Calculated properties

We ran r²SCAN+rVV10 on PtO(SeO4) in I-4, tetragonal and found that its density is 7.44 g/cm³, its energy above competing phases is 278 meV/atom, its cohesive energy is 3.66 eV/atom and its states at Fermi level is 0.29 per eV per atom. When BaSrY2S5 in P21/m, monoclinic is calculated with r²SCAN, the formation energy is -2.46 eV per atom. We ran r²SCAN+U on the (0 1 0) facet of LiFeP2O7 in Aem2, orthorhombic (remark: may be polar) and found that its surface energy is 1.51 J/m². We ran r²SCAN+rVV10 on RuSb2 in I4/mcm, tetragonal (without spin polarization) and found that its calculated band gap is 0.00 eV. In experiments on RuSb2 (phase not stated), the band gap is 0.3 eV.